Simulation summary

Formula  System  Theory  Remark  Segregation energy from the film's middle (negative if favorable) [eV per Zr]
unsupported (1̄11) nanosheet comprising 6 cationic layers of m-HfO₂ (P21/c)  bare, doped with 1 Zr for Hf per 44 Å² cell, dopants in the outermost cation layer  LDA on r2SCAN+rVV10 geometries  the same calculation in r2SCAN+rVV10 missed its lab check  -0.115